Simulation summary

compound, system, theory, remark, "C 1s core-level binding energy (CLBE, Fermi-level reference, aligned to one measured peak) [eV]"
bare TiN(100), "C atom (in C6H14N; bonded to 3 H and C; one of 4 alike) of the adsorbed product of the step SiH3(NiPr2) → SiH3* + NiPr2*, coverage 0.86 per nm²", PBEsol ΔSCF on r2SCAN+rVV10 geometries, "its lab check passed, but had no case like this; the product may have lower forms; the hole is probably overscreened in this small cell", 285.20